Calculated properties

## TeSe$_7$ in Pm$\bar{3}$m
GGA-PBE results
remark: doubtful: it includes the strain energy of another functional's geometry
energy of mixing from Te and Se in the Pm-3m structure: 6.232 meV/atom

## Te$_5$Se$_3$ in Pm$\bar{3}$m
GGA-PBEsol results
remark: doubtful: the cell and its end members may not have kept one structure
energy of mixing from Te and Se in the Pm-3m structure: -1.978 meV/atom

## TeSe in P4/mmm
GGA-PBEsol results
remark: doubtful: the cell and its end members may not have kept one structure
energy of mixing from Te and Se in the Pm-3m structure: 0.727 meV/atom